Simulation summary

Q: What does PBEsol (partly with r2SCAN force constants) + T-matrix and Boltzmann transport give for a nickel-on-silicon substitution (Ni_{Si}) in 4H-silicon carbide (4H polytype, hexagonal silicon site, q = -1, 3 unpaired spins, without phonon-carrier scattering, defect density 1e20 cm⁻³) (remark: the same calculation in r2SCAN missed its lab check on dopants that give free carriers; the defect's scattering is probably a little low; leaves out scattering by the defect's spin or reorientation; from a small supercell, whose images affect the defect strongly)?
A: The 300 K lattice thermal conductivity k⊥c is 213 W/(m K) and the c-axis lattice thermal conductivity κL at 300 K is 191 W/(m K).